LDA gives Pb6SeS2Br6 (C2/m) (remark: doubtful: it includes the strain energy of another functional's geometry) a formation energy referenced to the R3̄m phases of Pb₂SeBr₂ and Pb₂SBr₂ of 1.480 meV per atom.